First-principles data

Formula & Case & Functional & Remark & E$_{des}$ of the etch product [eV] \\
\hline
adsorbate-free β-Ga$_2$O$_3$(010) & reaction GaCl3(TMEDA)* + 3 H* (on O) → Ga vacancy holding 3 H + GaCl3(TMEDA)(g) (TMEDA = tetramethylethylenediamine) at a top Ga atom (originally bonded to 3 O), 1.37 nm² cell & r2SCAN+rVV10 & not checked against measurements; a state may be metastable; the surface is metastable, as it has a lower form & 3.75 \\
ZnF$_2$(110) facet & reaction Zn(THF)* + 2 F* → Zn vacancy + ZnF2(THF)(g) at a top Zn atom (originally bonded to 5 F), 1.65 nm² cell & rev-vdW-DF2//r2SCAN+rVV10 & not checked against measurements & 3.66 \\
α-AlF3(01-12) with one added AlF3 unit & reaction Al(dmae)* + 2 F* → AlF2(dmae)(g) (dmae = 2-dimethylaminoethoxide) at the added Al atom (originally bonded to 5 F), 1.92 nm² cell & r2SCAN+rVV10 & not checked against measurements & 3.69 \\
SnF$_4$(001) facet & reaction Sn(CH3CN)* + 4 F* → Sn vacancy + SnF4(CH3CN)(g) at a top Sn atom (originally bonded to 6 F), 1.65 nm² cell & HSE06-D3(BJ)//r2SCAN+rVV10 & not checked against measurements & 4.07 \\